{"formula": "cubic calcium fluoride", "sg": "Fm-3m", "case": "at T = 600 K", "xc": "DFT (r2SCAN)", "50% thermal conductivity accumulation frequency at 100 nm grain size [cm-1]": 151, "90% thermal conductivity accumulation frequency at 100 nm grain size [cm-1]": 282}
{"formula": "monoclinic Cu2ZrTeSe2", "sg": "C2/m", "case": "hole carriers", "xc": "r²SCAN + spin-orbit coupling", "remark": "The undoped crystal's own electrons and holes change the coefficient by 10 μV/K or more up to 10¹⁸ per cm³ at 300 K, up to 10¹⁹ at 600 K and up to 10²⁰ at 900 K, and the second set's often at heavier doping and lower temperature too. Those values hang on the gap, and on giving electrons and holes the same relaxation time. r2SCAN usually makes a gap too narrow. HSE06 gives these bands a gap of 0.57 eV", "S (900 K, doping 1e+18 cm⁻³) [μV/K]": 83, "S (900 K, doping 1e+19 cm⁻³) [μV/K]": 113, "S (900 K, doping 1e+20 cm⁻³) [μV/K]": 138, "S (900 K, doping 1e+21 cm⁻³) [μV/K]": 54}
{"formula": "orthorhombic BaYAuTeSe2", "sg": "Cmcm", "case": "negative charge carriers (e⁻)", "xc": "HSE06 + spin-orbit coupling", "S (900 K, doping 1e+18 cm⁻³) [μV/K]": -648, "S (900 K, doping 1e+19 cm⁻³) [μV/K]": -450, "S (900 K, doping 1e+20 cm⁻³) [μV/K]": -255, "S (900 K, doping 1e+21 cm⁻³) [μV/K]": -90}
{"formula": "orthorhombic Sr2CaO3", "sg": "Fddd", "case": "negative charge carriers (e⁻)", "xc": "HSE06 + spin-orbit coupling", "S (600 K, doping 1e+18 cm⁻³) [μV/K]": -608, "S (600 K, doping 1e+19 cm⁻³) [μV/K]": -411, "S (600 K, doping 1e+20 cm⁻³) [μV/K]": -219, "S (600 K, doping 1e+21 cm⁻³) [μV/K]": -67}